Simulation summary

MACE-MPA-0 (machine-learned potential) run on orthorhombic copper barium tin selenide (No. 40), -3% biaxial strain in the (001) plane, other dimensions held finished: E_strained − E_unstrained = 13.21 meV atom⁻¹, avg. in-plane stress (+ = tension) = -2.809 GPa
PET-MAD-S 1.6+D3(BJ) (machine-learned potential) run on orthorhombic Sb2SSeI2 (No. 31) finished: minimum optical phonon frequency ω_min at the Γ point (imaginary modes negative) = 26.63 cm⁻¹
DFT (PBE) run on trigonal Si3Ge2Sn (No. 156), -1% uniaxial strain along [0001] finished: unit-cell edge length a = 4.071 Å, unit cell dimension c = 9.924 Å, mass per unit volume = 4.059 g/cc, average nearest-neighbour interatomic distance = 2.446 Å, shortest bond length from Ge to its first coordination sphere = 2.398 Å, maximum first-shell Ge–neighbour separation r_max = 2.570 Å
RPBE run on tetragonal SrPbTi2O6 (No. 123), -2.4% biaxial strain in the (001) plane (remark: doubtful) finished: m_h* (harmonic average over directions) = 0.804 m_0
rev-vdW-DF2 run on orthorhombic W2MoReSe8 (No. 25) finished: E_form = -0.47 eV/atom
revTPSS run on Mg4HfSnSi2N8 (P1) finished: m_e* = 0.31 m_0
PET-OMat-S (machine-learned potential) run on monoclinic In5Al2GaSe8 (No. 5) finished: average volume per atom = 27.7 Å³ per atom
DFT-LDA run on L10 CoNi (P4/mmm) finished: total magnetic moment per atom = 1.15 Bohr magnetons per atom [experiment: Co0.5Ni0.5 (alloy, fcc, Fm-3m): saturation moment per atom 1.173 μB (298 K)]